Calculated properties

optB88-vdW//rev-vdW-DF2 predicts that beta1-NiZn (space group #123) (remark: not checked against measurements) has an enthalpy of formation at 298 K (harmonic approximation) of -0.255 eV/atom.
optB88-vdW//rev-vdW-DF2 gives rock-salt TaC (space group Fm-3m) (remark: not checked against measurements) an enthalpy of formation at 298 K (harmonic approximation) of -0.675 eV/atom.
rev-vdW-DF2 predicts that intermetallic Pd5Al3 (space group #55) (remark: counts from a falsely ferromagnetic state of an element) has an enthalpy of formation at 298 K (harmonic approximation) of -0.845 eV/atom.
RPBE//rev-vdW-DF2 gives scandium bromide (space group #148) (remark: not checked against measurements; has imaginary modes) a harmonic formation enthalpy at 298 K relative to solid Sc and gaseous Br2 at 1 bar of -1.699 eV/atom.
r²SCAN+rVV10//rev-vdW-DF2 predicts that MoSi2-type Ti2Zn (remark: not checked against measurements) has an enthalpy of formation at 298 K (harmonic approximation) of -0.195 eV/atom.
rev-vdW-DF2 predicts that MoB-type tungsten monoboride (remark: not checked against measurements) has an enthalpy of formation at 298 K (harmonic approximation) of -0.375 eV/atom.
RPBE//rev-vdW-DF2 gives tricobalt boride (space group #62) (remark: not checked against measurements) an enthalpy of formation at 298 K (harmonic approximation) of -0.175 eV/atom.
rev-vdW-DF2 gives rock salt niobium monocarbide (remark: not checked against measurements) an enthalpy of formation at 298 K (harmonic approximation) of -0.649 eV/atom.
rev-vdW-DF2 gives tantalum nitride (space group #189) (remark: not checked against measurements) a harmonic formation enthalpy at 298 K relative to solid Ta and gaseous N2 at 1 bar of -1.312 eV/atom.
RPBE//rev-vdW-DF2 gives tantalum bromide (Ta3Br7) (space group #64) (remark: not checked against measurements) a harmonic formation enthalpy at 298 K relative to solid Ta and gaseous Br2 at 1 bar of -0.826 eV/atom.
RPBE//rev-vdW-DF2 predicts that C14 zirconium dialuminide (space group #194) has an enthalpy of formation at 298 K (harmonic approximation) of -0.531 eV/atom.
r²SCAN+rVV10//rev-vdW-DF2 predicts that cementite-type Pd3Si (remark: counts from a falsely ferromagnetic state of an element) has an enthalpy of formation at 298 K (harmonic approximation) of -0.610 eV/atom.
r²SCAN+rVV10//rev-vdW-DF2 gives γ-molybdenum monocarbide (remark: not checked against measurements) an enthalpy of formation at 298 K (harmonic approximation) of -0.214 eV/atom.
rev-vdW-DF2 predicts that CdCl2-type nickel(II) chloride (remark: not checked against measurements; open d shells are described poorly without a U) has a harmonic formation enthalpy at 298 K relative to solid Ni and gaseous Cl2 at 1 bar of -0.763 eV/atom.
RPBE//rev-vdW-DF2 predicts that vanadium(III) chloride (space group #148) (remark: not checked against measurements; has imaginary modes; open d shells are described poorly without a U) has a harmonic formation enthalpy at 298 K relative to solid V and gaseous Cl2 at 1 bar of -1.168 eV/atom.
rev-vdW-DF2 gives copper iodide (space group #186) (remark: not checked against measurements) a harmonic formation enthalpy at 298 K relative to solid Cu and gaseous I2 at 1 bar of -0.319 eV/atom.